{"compound": "otherwise H-terminated Si(110)", "system": "band of the bend of SiH bonded to two Cl and Ge (the lower in wavenumber of 2 such; one mode per cell) at the reacting site after the step SiH2Cl2(g) → SiHCl2* + H* (at two bonded surface atoms (bare Ge and bare Ge)), in-plane cell area of 1.3 nm²", "method": "rev-vdW-DF2", "remark": "the product may have lower forms", "harmonic vibrational frequency [cm-1]": 716}
{"compound": "Q³ α-cristobalite SiO2(101) surface (4.9 SiOH nm⁻²)", "system": "band of the Si-O stretch of OH bonded to Si (mixed with the motion of the slab's own bonds; one mode per cell) at the reacting site before the step O-SiH2I* + H2O → O-SiH2(OH)* + HI (earlier: SiH2I2 binds at O-H and loses I as HI), in-plane cell area of 1.6 nm²", "method": "DFT (PBEsol)", "remark": "such values missed their lab check in r2SCAN+rVV10", "harmonic vibrational frequency [cm-1]": 924}